The (010) surface of BaCaNi2Si2 (Pmc21) (no spin) was studied in DFT (r2SCAN), where its surface energy equals 0.55 J/m².
Within DD-RSH-CAM with spin-orbit coupling, RbKI2 (Fm-3m) is found to have a computed excess of the least direct gap over the band gap by DD-RSH-CAM of 0.07 eV.
The (100) surface of A15 Mo3Al (Pm-3n) was studied in DFT (r2SCAN), where its work function equals 4.28 eV.
copper zirconium sulfide (Cu₄ZrS₄) (I-42m, #121) was studied in r2SCAN+rVV10, where its formation energy equals -0.69 eV per atom.
Within DFT (r2SCAN), the (21-31) facet of HfTi₂ intermetallic (P6/mmm, #191) is found to have a surface energy of 2.18 J/m².
lithium-doped CuBr with a dopant concentration of 10^18.3 cm⁻³, grown at 225 °C and anion share 0.7 was studied in VASP (PBEsol with hybrid band edges), where its log10 of the holes per cm³ equals 15.31 and its log10 of the compensating charge per cm³ equals 19.42.
Within DFT (r2SCAN), La₅N₉Si₃ (Cmce, #64) is found to have a net magnetic moment of 0.00 μB per atom.
The (100) facet of lanthanum scandium oxide (LaScO₃) (Imma, #74) was studied in DFT (r2SCAN), where its surface energy equals 1.28 J/m².
CaP3O8F (P21) was studied in DFT-PBEsol, where its energy of Ce³⁺'s relaxed 5d level equals 4.18 eV.
the AlInSb₂ system under study was studied in DFT-PBEsol, where its energy above the binaries equals 6.7 meV per atom.
Within r2SCAN+rVV10, InZrF7 (P21) is found to have a mean electron effective mass of 3.44 electron masses.
Within r2SCAN+rVV10, zirconium beryllium silicide (ZrBeSi) (P6₃/mmc, #194) is found to have a density of 4.91 g/cm³, an energy above competing phases of -105 meV/atom, a cohesive energy of 5.69 eV/atom and a states at Fermi level of 0.12 per eV per atom. Experimentally, it has a density of 4.95 g/cm³ (filled NiAs type, X-ray diffraction).
Within r2SCAN+rVV10, averaged at 300 K, Cl₃FPdTl₂ (Amm2, #38) is found to have a mean hole mass of 0.64 mₑ.
The (110) surface of LuAu2In (Fm-3m) was studied in DFT (r2SCAN), where its work function equals 4.15 eV.
Cu on Pd(100) (substrate temperature 300 K, deposition rate 0.02 ML/s) was studied in DFT-PBE, where its descent barrier equals 0.503 eV.
lithium magnesium hydride (LiMgH₃) (R32, #155) was studied in DFT (r2SCAN), where its formation energy equals -0.33 eV per atom.
CsCu4Au4 (P4/mmm) was studied in DFT-PBE, where its density equals 10.32 g/cm³, its energy above competing phases equals 193 meV/atom, its cohesive energy equals 2.94 eV/atom and its states at Fermi level equals 0.37 per eV per atom.
SrRh intermetallic (P6₃/mmc, #194) was studied in DFT (r2SCAN), where its net magnetic moment equals 0.00 μB per atom.
Within HSE06+D3, IInO (Pmmn, #59) is found to have a net magnetic moment of 0.00 μB per atom.
Within r2SCAN+rVV10, barium copper arsenide (BaCuAs) (P6₃/mmc, #194) is found to have a computed band gap of 0.00 eV.
Within DFT (r2SCAN), Ce₂NOP (01-13) (P3m1, #156) (remark: may be polar) is found to have a surface energy of 1.11 J/m².
rubidium lanthanum ruthenium arsenide (RbLaRu₄As₄) (P4/mmm, #123) was studied in DFT-PBE, where its formation energy equals -0.57 eV per atom.
a homoepitaxial Rh(100) film grown at 750 K and 10 ML/s was studied in PBE barriers and bonds in kinetic Monte Carlo, where its log10 of the islands per cm² equals 12.48 and its seed left bare at 1 ML equals 7.59 %.
BrH₂LaO₂ (P2₁/m, #11) was studied in DFT (r2SCAN), where its volume equals 14.2 Å³ per atom.
Within RPBE, Ge₅Ni₃₁Si₇ (0001) (P321, #150) is found to have an adsorption energy of C by RPBE of 1.57 eV, an adsorption energy of O by RPBE of 0.24 eV and an adsorption energy of C less that of O by RPBE of 1.33 eV.
Within DFT-PBEsol, As₂Pd₆Te (P-62m, #189) is found to have a net magnetic moment of 0.00 μB per atom.
Within r2SCAN+rVV10, α-HNaO (Cmcm, #63) is found to have a net magnetic moment of 0.00 μB per atom.
Within r2SCAN+rVV10, the (0001) surface of Cs2Pd4In3 (P-3m1) is found to have a surface energy of 0.11 J/m².
Within DFT (r2SCAN), the (10-12) surface of LaCuPb (P63mc) (remark: on the Cu side of (10−12), nearest to Cu) is found to have an energy of CH4's fragments side by side in r2SCAN of -0.40 eV.
Within B3LYP-D3(BJ), dichloro(methyl)silane (300 °C) is found to have a saddle energy on oxide of 0.50 eV and a reaction energy on oxide of -0.41 eV.
Si: the Si(001) surface with 2 Cl and 2 H added, structure ba6a09 was studied in our DFT code (PBEsol), where its energy from the start equals 0.00 eV.
Cd₄Se₆Si (Cc, #9) was studied in hybrid DFT (HSE06), where its computed band gap equals 1.79 eV. Experimentally, it has a band gap of 1.95 eV (monoclinic).